2H-molybdenum disulfide (P6_3/mmc), Mg substituting for Mo by DD-RSH-CAM (remark: this charge state isn't settled) → distance from the Mg atom to its nearest neighbour, S (charge -4) 2.46 Å, displacement of the Mg atom from the lattice site (charge -4) 0.00 Å
1T-hafnium disulfide (P-3m1), interstitial Mg atom by DD-RSH-CAM → distance from the Mg atom to its nearest neighbour, S (charge +2) 2.55 Å